monoclinic Ba2N2O11Ti6 (space group Cm, #8) by r²SCAN => electron density-of-states effective mass 7.8 m_0, CB effective density of states at 300 K 5.5e+20 cm⁻³, E_CB2 − E_CB1 0.06 eV, effective mass (holes) 5.7 m_0, effective hole mass for density of states calculations 4.9 m_0, effective density of states for holes at T = 300 K 2.7e+20 cm⁻³
monoclinic Ca2F8Mo (space group C2/m, #12) by r2SCAN+U => electron density-of-states effective mass 6.4 m_0, CB effective density of states at 300 K 4.1e+20 cm⁻³, splitting between the lowest CB and the next like-spin CB 1.39 eV, absolute energy difference between the majority- and minority-spin conduction band edges 0.93 eV, effective mass (holes) 8.3 m_0, effective hole mass for density of states calculations 4.9 m_0
La2AuGaTe5 (space group Cmc21) by r2SCAN+rVV10 => electron density-of-states effective mass 0.20 m_0, CB effective density of states at 300 K 2.3e+18 cm⁻³, E_CB2 − E_CB1 0.72 eV, effective mass (holes) 0.66 m_0, effective hole mass for density of states calculations 1.1 m_0, effective density of states for holes at T = 300 K 3e+19 cm⁻³
rhombohedral scandium tribromide (space group R-3, #148) by r2SCAN+rVV10 => electron density-of-states effective mass 11 m_0, CB effective density of states at 300 K 9.4e+20 cm⁻³, E_CB2 − E_CB1 0.01 eV, effective mass (holes) 1.5 m_0, effective hole mass for density of states calculations 3.2 m_0, effective density of states for holes at T = 300 K 1.4e+20 cm⁻³
LaCl2F (space group C2/c) by r²SCAN => electron density-of-states effective mass 22 m_0, CB effective density of states at 300 K 2.6e+21 cm⁻³, E_CB2 − E_CB1 0.00 eV, effective mass (holes) 2.7 m_0, effective hole mass for density of states calculations 6.9 m_0, effective density of states for holes at T = 300 K 4.5e+20 cm⁻³
triclinic MoO5Sr2 (space group P1, #1) by r²SCAN => electron density-of-states effective mass 6.9 m_0, CB effective density of states at 300 K 4.5e+20 cm⁻³, E_CB2 − E_CB1 0.00 eV, effective mass (holes) 12 m_0, effective hole mass for density of states calculations 17 m_0, effective density of states for holes at T = 300 K 1.7e+21 cm⁻³
RbPu4O12 (space group C2/m) by r²SCAN => electron density-of-states effective mass 1.6 m_0, CB effective density of states at 300 K 5.3e+19 cm⁻³, splitting between the lowest CB and the next like-spin CB 0.32 eV, absolute energy difference between the majority- and minority-spin conduction band edges 0.88 eV, effective mass (holes) 3.8 m_0, effective hole mass for density of states calculations 3.4 m_0
triclinic K8(H6TeO6)(P8O24)·2H2O (space group P-1, #2) by r²SCAN => electron density-of-states effective mass 2.4 m_0, CB effective density of states at 300 K 9.1e+19 cm⁻³, E_CB2 − E_CB1 1.58 eV, effective hole mass for density of states calculations 21 m_0, effective density of states for holes at T = 300 K 2.4e+21 cm⁻³, ΔE(VB1–VB2) 0.00 eV
arsenopyrite-type AsFeTe by r²SCAN => electron density-of-states effective mass 3.9 m_0, CB effective density of states at 300 K 2e+20 cm⁻³, E_CB2 − E_CB1 0.00 eV, effective mass (holes) 2.6 m_0, effective hole mass for density of states calculations 3.3 m_0, effective density of states for holes at T = 300 K 1.5e+20 cm⁻³
orthorhombic Cs2CuP (space group Cmcm, #63) by r2SCAN+rVV10 => electron density-of-states effective mass 0.69 m_0, CB effective density of states at 300 K 1.4e+19 cm⁻³, E_CB2 − E_CB1 0.76 eV, effective mass (holes) 1.4 m_0, effective hole mass for density of states calculations 1.7 m_0, effective density of states for holes at T = 300 K 5.3e+19 cm⁻³
monoclinic Ba3Na2PaS6 (space group C2/m, #12) by r2SCAN+rVV10 => electron density-of-states effective mass 1.1 m_0, CB effective density of states at 300 K 2.8e+19 cm⁻³, splitting between the lowest CB and the next like-spin CB 0.26 eV, absolute energy difference between the majority- and minority-spin conduction band edges 0.09 eV, effective hole mass for density of states calculations 14 m_0, effective density of states for holes at T = 300 K 1.3e+21 cm⁻³
monoclinic BaCrF5 (space group C2/c, #15) by r2SCAN+U => electron density-of-states effective mass 7.5 m_0, CB effective density of states at 300 K 5.2e+20 cm⁻³, splitting between the lowest CB and the next like-spin CB 1.00 eV, effective mass (holes) 31 m_0, effective hole mass for density of states calculations 20 m_0, effective density of states for holes at T = 300 K 2.2e+21 cm⁻³
monoclinic CoMnO12P4 (space group C2/c, #15) by r2SCAN+U => electron density-of-states effective mass 21 m_0, CB effective density of states at 300 K 2.4e+21 cm⁻³, splitting between the lowest CB and the next like-spin CB 0.00 eV, effective hole mass for density of states calculations 17 m_0, effective density of states for holes at T = 300 K 1.8e+21 cm⁻³, energy separation to the next valence band of the same spin 0.00 eV
tetragonal Al2PSb (space group I-42d, #122) by r2SCAN+rVV10 => electron density-of-states effective mass 0.57 m_0, CB effective density of states at 300 K 1.1e+19 cm⁻³, E_CB2 − E_CB1 0.00 eV, effective mass (holes) 0.59 m_0, effective hole mass for density of states calculations 0.80 m_0, effective density of states for holes at T = 300 K 1.8e+19 cm⁻³
Cs3USe4 (space group P2/c) by r2SCAN+rVV10 => electron density-of-states effective mass 17 m_0, CB effective density of states at 300 K 1.8e+21 cm⁻³, splitting between the lowest CB and the next like-spin CB 0.00 eV, effective mass (holes) 11 m_0, effective hole mass for density of states calculations 8.1 m_0, effective density of states for holes at T = 300 K 5.8e+20 cm⁻³
trigonal BiF6HgK (space group P-31c, #163) by r²SCAN => electron density-of-states effective mass 13 m_0, CB effective density of states at 300 K 1.1e+21 cm⁻³, E_CB2 − E_CB1 0.00 eV, effective mass (holes) 8.9 m_0, effective hole mass for density of states calculations 19 m_0, effective density of states for holes at T = 300 K 2.2e+21 cm⁻³